DFT results

r2SCAN gives CrAgIn8 intermetallic (Pm-3m) a formation energy of 0.09 eV atom⁻¹.

r2SCAN gives BaLa4Si3O13 (P63) a formation energy of -3.54 eV atom⁻¹.

r2SCAN gives RhBF6 (P-1) a formation energy of -2.38 eV atom⁻¹.

r2SCAN predicts that the magnesium gallium oxide Mg2Ga2O3 (Cm) has a formation energy of -1.95 eV atom⁻¹.